We ran hybrid DFT (HSE06) on a Pb dopant on a Ga site (Pb_Ga) in wurtzite GaN (space group P6_3mc, no. 186) (charge 0, spin 1/2, about C3v symmetry, nucleus: Ga with 4 N at 1.92 to 1.96 Å, 3.96 Å from the atom with the most spin, mean of 6 alike) (remark: the isotropic part lacks core polarization) and found that its smallest-magnitude principal value of the ⁶⁹Ga hyperfine tensor is -17.5 MHz, its intermediate-magnitude principal value of the ⁶⁹Ga hyperfine tensor is -18.5 MHz and its largest-magnitude principal value of the ⁶⁹Ga hyperfine tensor is -19.0 MHz.
We ran hybrid DFT (HSE06) on C on As's site next to Ga on As's site in zinc-blende GaAs (space group F-43m) (charge 0, spin 1/2, about Cs symmetry, nucleus: Ga with 4 As at 2.45 to 2.48 Å, 6.04 Å from the atom with the most spin, mean of 2 alike) (remark: probably depends on the cell's size; the isotropic part lacks core polarization) and found that its smallest-magnitude principal value of the ⁶⁹Ga hyperfine tensor is 11.8 MHz, its intermediate-magnitude principal value of the ⁶⁹Ga hyperfine tensor is 12.2 MHz and its largest-magnitude principal value of the ⁶⁹Ga hyperfine tensor is 25.7 MHz.
When an Al dopant on a Ga site adjacent to a Be dopant on a Ga site (Al_Ga–Be_Ga) in monoclinic Ga2O3 (charge +1, spin 1, on the Ga site with 4 O at a mean 1.84 Å and the Ga site with 6 O at a mean 2.00 Å, about C1 symmetry, nucleus: Ga with 4 O at 1.81 to 1.93 Å, 3.37 Å from the atom with the most spin) is calculated with hybrid DFT (HSE06) (remark: the isotropic part lacks core polarization), the smallest-magnitude principal value of the ⁶⁹Ga hyperfine tensor is -31.9 MHz, the intermediate-magnitude principal value of the ⁶⁹Ga hyperfine tensor is -33.0 MHz and the largest-magnitude principal value of the ⁶⁹Ga hyperfine tensor is -34.1 MHz.